First-principles data

- hexagonal PtPd2Mg3Y3 (#189): r2SCAN resistivity times mean free path along worst axis 26.2 ×10⁻¹⁶ Ω m²
- CuMnSe4 (P21/c): r2SCAN resistivity times mean free path along worst axis 33.0 ×10⁻¹⁶ Ω m², spin polarisation of current 70 %
- Tb2Re3Si5 (P4/mnc): r2SCAN resistivity times mean free path along worst axis 79.0 ×10⁻¹⁶ Ω m²
- V6MoIr (Amm2): r2SCAN resistivity times mean free path along worst axis 10.8 ×10⁻¹⁶ Ω m²
- Sr2Au17 (R-3m): r2SCAN resistivity times mean free path along worst axis 30.2 ×10⁻¹⁶ Ω m²
- orthorhombic AlIr4B3 (#47): r2SCAN resistivity times mean free path along worst axis 29.1 ×10⁻¹⁶ Ω m²
- monoclinic Ir2PtTe6 (#12): r²SCAN+rVV10 resistivity times mean free path along worst axis 50.3 ×10⁻¹⁶ Ω m²
- monoclinic AlCu2Ni4 (#11): r2SCAN resistivity times mean free path along worst axis 15.3 ×10⁻¹⁶ Ω m²
- tetragonal AgLa2Si2 (#127): r2SCAN resistivity times mean free path along worst axis 32.0 ×10⁻¹⁶ Ω m²
- YCu4As2 (P42/mnm): r2SCAN resistivity times mean free path along worst axis 21.0 ×10⁻¹⁶ Ω m²
- tetragonal Y3Te2S (#139): r²SCAN+rVV10 resistivity times mean free path along worst axis 194 ×10⁻¹⁶ Ω m²
- tetragonal Ga3Ir2Ni (#123): r2SCAN resistivity times mean free path along worst axis 14.9 ×10⁻¹⁶ Ω m²